Neutral antisite Mg on the Ga sublattice (site 1 of 2) in MgGa2HfO6 [R3] (40 atoms per supercell, pure elements as reference) was studied in MS-PBEl (remark: doubtful: it includes the strain energy of another functional's geometry), where its ΔE_f equals 0.29 eV.

Within HSE06, a neutral native Ti interstitial in Ti4N [Pm-3m] (35-atom supercell, N-rich conditions) (remark: doubtful: it includes the strain energy of another functional's geometry) is found to have a ΔE_f of 4.98 eV.

Within r2SCAN+SOC, a neutral W vacancy defect (14-fold site) in V4W3 [I4/mmm] (35-atom supercell, V-rich conditions) (remark: doubtful: it includes the strain energy of another functional's geometry) is found to have a ΔE_f of 3.65 eV.

A neutral H interstitial defect in CsAgC2 [P42/mmc] (32 atoms per supercell, pure elements as reference) was studied in SevenNet-0 (machine-learned potential), where its ΔE_f equals -0.25 eV.